DFT results

HSE06 gives a La atom occupying an Al lattice site next to interstitial Cu in alpha-Al2O3 (charge 0, spin 1/2, about C1 symmetry, nucleus: La with 9 O at 2.15 to 2.95 Å, part of the defect, 2.78 Å from the atom with the most spin) (remark: hardly checked against measurements for such a metal; this charge is never the stable one; the isotropic part lacks core polarization) an isotropic hyperfine constant a_iso of ¹³⁹La of 130 MHz and an axial component T of the ¹³⁹La A-tensor (A∥ = a_iso + 2T) of 19.6 MHz.
r2SCAN predicts that Ag_Al at the Σ3 (111)[1-10] STGB in CsCl-type NiAl (solute concentration at the boundary of 1 atom/0.57 nm²) (remark: not checked against measurements) has a segregation energy at the most stable site, relative to a substitutional site in bulk NiAl (negative = favorable segregation) of -0.39 eV.
LAK on r2SCAN geometries predicts that an O atom (bonded to 2 In and 2 Zn; 3.33 Å from the defect) at interstitial H (charge +1; as a hydroxyl; nearest metals Ga at 2.4 Å, In at 2.5 Å, Zn at 2.6 Å, Zn at 2.7 Å and In at 3.2 Å) in amorphous InGaZnO_x (In/Ga/Zn molar ratio 2/1/3) (remark: such values missed their lab check; a learned potential made the glass; includes a lasting rearrangement of the glass) has a ¹⁷O quadrupole coupling C_Q (eQV_zz/h) of 1.39 MHz.
LAK on r2SCAN geometries gives an In atom (bonded to 6 O at 2.08 to 2.59 Å) in a-InZnO (In:Zn = 1:2) (sample 4, generated by quenching, no defect introduced) (remark: such values missed their lab check, which had only other elements; a learned potential made the glass) a ¹¹⁵In NQCC (C_Q) of -292 MHz.